Simulation summary

ScIn3N4 [P-43m]
functional: PBEsol
shear modulus (Hill average): 47.60 GPa
Young's modulus (Hill average): 128.3 GPa
elastic constant C11: 174.6 GPa
elastic constant C12: 123.1 GPa
elastic constant C44: 71.74 GPa

GGG [Ia-3d]
functional: PET-OMat-S (machine-learned potential)
shear modulus (Hill average): 77.21 GPa
Young's modulus (Hill average): 197.8 GPa
elastic constant C11: 248.3 GPa
elastic constant C12: 101.9 GPa
elastic constant C44: 79.99 GPa
Poisson's ratio (Hill average): 0.281
measured: shear modulus 88.3 GPa (garnet, 298 K, Hill average of single-crystal stiffnesses), Young's modulus 222 GPa (garnet), C11 287.03 GPa (garnet, single crystal, 293 K), C12 116.01 GPa (garnet, single crystal, 293 K), C44 90.4 GPa (garnet), Poisson's ratio 0.28 (garnet, single crystal)

SrPbCl6 [R-3]
functional: PBEsol
shear modulus (Hill average): 4.01 GPa
Young's modulus (Hill average): 9.82 GPa
elastic constant C11: 4.47 GPa
elastic constant C12: 1.10 GPa
elastic constant C13: 5.80 GPa

Ca6IrO [P-31m]
functional: r²SCAN
shear modulus (Hill average): 8.84 GPa
Young's modulus (Hill average): 23.61 GPa
elastic constant C11: 41.58 GPa
elastic constant C12: 12.12 GPa
elastic constant C13: 8.21 GPa
elastic constant C33: 82.54 GPa

CaAl2ZrO6 [P4/mmm]
functional: MACE-MPA-0 (machine-learned potential)
shear modulus (Hill average): 128.6 GPa
Young's modulus (Hill average): 314.5 GPa
elastic constant C11: 344.4 GPa
elastic constant C12: 117.4 GPa
elastic constant C13: 104.6 GPa
elastic constant C33: 357.3 GPa

Hg7S2Se2Te3 [R3m]
functional: Stillinger-Weber (force field)
shear modulus (Hill average): 16.34 GPa
Young's modulus (Hill average): 44.16 GPa
elastic constant C11: 70.84 GPa
elastic constant C12: 38.19 GPa
elastic constant C13: 36.80 GPa
elastic constant C33: 79.43 GPa

CrNb2CN2 [P-3m1]
functional: MACE-MPA-0 (machine-learned potential)
shear modulus (Hill average): 115.8 GPa
Young's modulus (Hill average): 300.1 GPa
elastic constant C11: 419.0 GPa
elastic constant C12: 190.2 GPa
elastic constant C13: 167.5 GPa
elastic constant C33: 338.0 GPa

LaRu12B6 [R-3m]
functional: SevenNet-0 (machine-learned potential)
shear modulus (Hill average): 47.81 GPa
Young's modulus (Hill average): 132.9 GPa
elastic constant C11: 271.4 GPa
elastic constant C12: 184.2 GPa
elastic constant C13: 155.9 GPa
elastic constant C33: 273.1 GPa

InAlPAs [P3m1]
functional: r²SCAN
shear modulus (Hill average): 37.85 GPa
Young's modulus (Hill average): 96.57 GPa
elastic constant C11: 124.9 GPa
elastic constant C12: 48.95 GPa
elastic constant C13: 36.37 GPa

Sr2PdI [P21/m]
functional: PET-OMat-S (machine-learned potential)
shear modulus (Hill average): 12.17 GPa
Young's modulus (Hill average): 31.36 GPa
Poisson's ratio (Hill average): 0.288
longitudinal speed of sound in a polycrystal: 2.882 km/s
transverse speed of sound in a polycrystal: 1.572 km/s
elastic Debye temperature: 160.5 K

BaSrAg2BiSb [Imm2]
functional: SevenNet-0 (machine-learned potential)
shear modulus (Hill average): 14.63 GPa
Young's modulus (Hill average): 38.65 GPa
Poisson's ratio (Hill average): 0.321
longitudinal speed of sound in a polycrystal: 2.881 km/s
transverse speed of sound in a polycrystal: 1.481 km/s
elastic Debye temperature: 155.5 K

Hf8SiC3 [R-3m]
functional: SevenNet-l3i5 (machine-learned potential)
shear modulus (Hill average): 40.87 GPa
Young's modulus (Hill average): 107.6 GPa
elastic constant C11: 186.2 GPa
elastic constant C12: 70.58 GPa
elastic constant C13: 60.91 GPa
elastic constant C33: 137.0 GPa